Computed values

crystal, symmetry, case, method, remark, result
Mg4Co3IrSn4, I-42m, -, PBEsol, -, bulk modulus 81 GPa
TiPt2Zn2, "C2/m, No. 12", -, SevenNet-l3i5 (machine-learned potential), -, volume 15.0 Å³/atom
Pb3SnSe3Te, "P4mm, No. 99", "(110) slab, slab thickness = 9.4 Å", HSE06, doubtful: it includes the strain energy of another functional's geometry, surface energy 0.20 J/m2
K2LaO6I, "Fm-3m, No. 225", "neutral vacancy on the O sublattice, supercell size: 40 atoms", r2SCAN, -, largest shift of a host atom 0.198 Å
Cu3ScAl2SiSe8, "P-4, No. 81", -, r2SCAN, -, formation energy -0.80 eV/atom
Ga2SeS, Pm, "sheet, 2 layers", rVV10, -, electron effective mass 0.16 m_e
Ta2NbSi3C6, "P3m1, No. 156", "neutral Si on the C site (site 1 of 6), supercell size: 36 atoms", r2SCAN+SOC, -, density of states within about 0.4 eV of the Fermi level 0.206 states/eV per atom
InGa5TeS5, "Cm, No. 8", -, rev-vdW-DF2, -, volume 24.3 Å³/atom